In the lab, BaTiO3 (phase not stated) shows an electron mass of 10 m_e (smallest effective mass, slightly oxygen-deficient). At the GGA-PBE level, cubic BaTiO3 (space group Pm-3m) shows a mean electron effective mass of 0.61 electron masses.
According to r²SCAN, ordered Sn0.25Ge0.25Si0.5O2 (space group P3, #143) (+2.4% biaxial strain in the (0001) plane) has a mean electron effective mass of 0.65 electron masses.
According to DFT-LDA, a sheet of Ga3Se2S has a mean electron effective mass of 0.17 electron masses.
At the GGA-PBEsol level, a sheet of ordered MoSe0.5S1.5 (-2.4% uniaxial strain along a shortest lattice vector) (remark: doubtful) shows a mean electron effective mass of 0.66 electron masses.
According to GGA-PBEsol, In4P3As (space group Cm) (remark: doubtful: the gap is so narrow that the bands may be inverted) has a mean electron effective mass of 0.03 electron masses.
According to GGA-PBE, Ba3Zr2O7 (space group I4/mmm) has a mean electron effective mass of 0.51 electron masses.
According to PW91, Al5Y3N8 (space group Cmm2, #35) has a mean electron effective mass of 0.41 electron masses.
At the r2SCAN+D3(BJ) level, CsZnAs3O6 (space group R3) shows a mean electron effective mass of 0.91 electron masses.
According to rev-vdW-DF2, ScGe2SbTe5 (space group P3m1) (+0.75% biaxial strain in the (0001) plane) has a mean electron effective mass of 0.27 electron masses.
At the GGA-PBE level, Ge2CO6 (space group C222, #21) shows a mean electron effective mass of 0.47 electron masses.
At the GGA-PBE level, Ga2ScBN4 (space group Pm, #6) shows a mean electron effective mass of 0.33 electron masses.
According to GGA-PBEsol, SnSc2SrO6 (space group R32, #155) has a mean electron effective mass of 0.40 electron masses.
At the GLLB-SC level, ZrGeSi2O8 (space group C2/m, #12) (+2.4% biaxial strain in the (001) plane, other dimensions held) shows a mean electron effective mass of 0.45 electron masses.
At the GGA-PBE level, Zn4Mg3O7 (space group R3m, #160) (+1% biaxial strain in the (11-20) plane) shows a mean electron effective mass of 0.24 electron masses.
According to GGA-PBEsol, TaLaSr2O6 (space group Pmm2, #25) (at 2 GPa) (remark: doubtful: two programs disagree under PBEsol) has a mean electron effective mass of 0.50 electron masses.
At the r²SCAN level, PbCdSSe (space group Pmm2) (on the lattice of PbZnSSe) shows a mean electron effective mass of 0.43 electron masses.
At the PBE+D3(BJ) level, ordered GaTe0.25Se0.5S0.25 (space group P3m1, #156) shows a mean electron effective mass of 0.12 electron masses.
According to GGA-PBE, Fe2BiLaO6 (space group R3, #146) (-4.5% biaxial strain in the (11-20) plane) has a mean electron effective mass of 1.44 electron masses.
According to AM05, ordered YAl0.5In0.5N2 (space group I-4m2, #119) has a mean electron effective mass of 0.40 electron masses.
In experiments on Si3N4 (amorphous), the electron mass is 0.5 m_e (film, approximate value). At the GGA-PBEsol level, β-Si3N4 (space group P63/m) (-1.5% uniaxial strain along [0001]) (remark: doubtful) shows a mean electron effective mass of 0.70 electron masses.
At the DFT-LDA level, ordered GeS0.25Se0.25Te0.5 (space group Pm, #6) (+3.38% shear strain between [100] and [010]) (remark: doubtful: the gap is so narrow that the bands may be inverted) shows a mean electron effective mass of 0.31 electron masses.
At the GLLB-SC level, HgRb2F4 (space group I4/mmm, #139) (at 2 GPa) shows a mean electron effective mass of 0.73 electron masses.
At the r²SCAN level, WMoO6 (space group Amm2) (+3% uniaxial strain along [010]) (remark: doubtful) shows a mean electron effective mass of 0.53 electron masses.
At the rev-vdW-DF2 level, Ga3PAs2 (space group Cm) shows a mean electron effective mass of 0.03 electron masses.